## monoclinic hafnia, complex formed by a W-for-Hf substitution and a Si-for-Hf substitution, charge -2, spin 1, about C1 symmetry, nucleus: Hf with 7 O at 2.07 to 2.22 Å, 3.16 Å from the atom with the most spin
DD-PBE0 on HSE06 geometries results
remark: hardly checked against measurements for such a metal; may be spin-contaminated; the isotropic part lacks core polarization
¹⁷⁷Hf isotropic hyperfine parameter a$_{iso}$: 11.2 MHz
¹⁷⁷Hf dipolar HFC A$_{dip}$ (A∥ = A$_{iso}$ + 2A_dip): 0.17 MHz